Simulation summary

CsTcCl6 (C2/c) was studied in r2SCAN+rVV10, where its E_f equals -1.3 eV atom⁻¹.

SiSn2Ta5 (#140) was studied in DFT-r2SCAN, where its E_f equals -0.2 eV atom⁻¹.